Compound, Symmetry, Theory, "Near-Fermi-level density of states (DOS, window half-width ≈ 0.2 eV) [states/eV per atom]"
TaZnSi2, P4/mmm, rev-vdW-DF2, 0.644